Li₃Sr₂AgTe₄ [P3̄m1] / r2SCAN+rVV10 / shear modulus of elasticity: 20 GPa / Young's modulus: 50 GPa
LiSi₂P₃ [Cmc2₁] / G0W0@r2SCAN, before the exciton / calculated QP gap Eg (G₀W₀, no e–h interaction): 2.40 eV
RhIrP [P4/nmm] / r2SCAN / incompressibility: 272 GPa
HgV₂O₆ [C2/m] / G0W0@r2SCAN / calculated QP gap at the G0W0 level: 3.43 eV
Ba₃Y₂MoO₉ [P1̄] / r2SCAN / average volume per atom: 15.4 A^3/atom
KBa3ZnTa3N8 [P21/c] / a learned potential, on a structure that the potential relaxed and DFT didn't / volume of the MLFF-optimized structure without DFT optimization: 17.83 A^3/atom / formation energy from a machine-learning potential on its own relaxed structure without DFT relaxation: -1.020 eV/atom / MLIP energy above competing phases (MLIP-relaxed structure, no DFT relaxation): 0.0 meV atom⁻¹
La₁₂BiMg₃Al₅Se₂₇ [P3] / HSE06 / calculated band-gap energy (incl. SOC): 1.46 eV
Ge₄Re₃Te₃ [Im3̄m] / HSE06 / calculated min. direct gap: 1.14 eV
Fe₁₂Co₉Ge₂C₆ [Fm3̄m] / PBEsol / average volume per atom: 9.1 A^3/atom
Cu(NO3)2 [Cmc21] / r2SCAN+U / mass per unit volume: 2.57 g/cc / decomposition energy (negative if stable): -79 meV atom⁻¹
(0 0 1) Hf₄ZrN₄ surface [I4/m] / RPBE / RPBE-calculated hydrogen adsorption energy ΔE_H*: -0.36 eV / *OH adsorption energy ΔE from RPBE: -1.56 eV / ΔE(*H) − ΔE(*OH) (GGA-RPBE): 1.20 eV
Sr₃SnO [P6₃/mmc] / r2SCAN / magnetization M: 0.00 μB per atom
KLa₃PdPtTe₃ [P3̄m1] / r2SCAN+rVV10 / surface energy for the energetically favored orientation and termination: 0.53 J m-2 / work function Φ for the most stable facet and termination: 0.97 eV
KZn2RhSe4 [P-3m1] / HSE06 / formation energy: -0.89 eV/atom
BaIn₂O₄ [Pnma] / r2SCAN / formation energy: -2.17 eV/atom
(1 1 0) HfFeSi₂ surface [Pbam] / r2SCAN / vacuum work function: 3.96 eV
cubic KTaO₃ / the study of doping limits (r2SCAN, against HSE06's band edges) / p-type Fermi level limit above Ev: 0.91 eV / n-type doping limit (E_CBM − EF): -1.27 eV
(1 1 2) UAu₂Al₂ surface [P4/nmm] / r2SCAN (remark: on (112), N next to U, H to Al, Au and U) / dissociative chemisorption energy of NH₃ with fragments on neighbouring sites at the r²SCAN level: -0.73 eV
GdIn7Se19S [P21] / r2SCAN / formation energy: -0.56 eV/atom
KGaAs₄ [Pnma] / r2SCAN / average volume per atom: 25.8 A^3/atom
K₂Y₂Sc₁₀Ge₃S₁₂ [C2/m] / r2SCAN / magnetization M: 0.00 μB per atom
(112̄0) Be₃AlN₃ surface [R3m] / r2SCAN / surface energy: 1.76 J m-2
Tm3CuGeS7 [P63] / r2SCAN / mass per unit volume: 6.04 g/cc / decomposition energy (negative if stable): 13 meV atom⁻¹
LiSbO₃ [R3c] / r2SCAN+rVV10, averaged at 300 K / mean hole effective mass mh*: 2.78 m0
(0 0 1) UHf₃C₄ surface [C2/m] / RPBE (remark: on (001), next to C and U) / DFT-RPBE N₂ dissociation barrier starting from the gas-phase molecule: 0.44 eV
K₅LiIn₂NHS₅ [P1] / r2SCAN+rVV10 / magnetization M: 0.00 μB per atom
K2NiF4-type Ca2SiO4 [I4/mmm], (001) surface / r2SCAN / IP: 4.07 eV
HfTi₂O₆ [Fddd] / r2SCAN / mass per unit volume: 5.57 g/cc / decomposition energy (negative if stable): 36 meV atom⁻¹ / cohesive energy per atom: 7.09 eV/atom
MnTi₂N₃ [Cm] / r2SCAN / shear modulus of elasticity: 95 GPa / Young's modulus: 248 GPa
(1 1 0) MgGeN₂ surface [I4̄2d] / r2SCAN / IP: 5.53 eV
Cd(OH)₂ [Cm] / r2SCAN / depth of the hole polaron level: 0.99 eV / energy gain upon hole self-trapping: 0.33 eV
CdBe₂S₃ [Cmc2₁] / r2SCAN+rVV10 / formation energy: -1.06 eV/atom